Computed values

When a complex of C-site F and Si-site vanadium in 4H-silicon carbide (4H polytype, charge +2, spin 1, on the hexagonal site of C and the quasi-cubic site of Si, about C1 symmetry, nucleus: V with 3 C at 1.99 to 2.03 Å and 1 F at 2.06 Å, part of the defect and with the most spin) is calculated with PBEsol on HSE06 geometries (remark: transition-metal guests' couplings missed their lab check; the orbital term is left out, and may be large), the A<sub>iso</sub>(⁵¹V) is -69.3 MHz and the axial anisotropy (A<sub>∥</sub> − A<sub>iso</sub>)/2 of the ⁵¹V hyperfine tensor is 13.5 MHz.